formula	symmetry	functional	distance from the holes' edge to the other spin's [eV]
InAl2N3	Cmc21	a calculation of effective masses (r²SCAN on HSE06's structure, without spin-orbit coupling)	0.00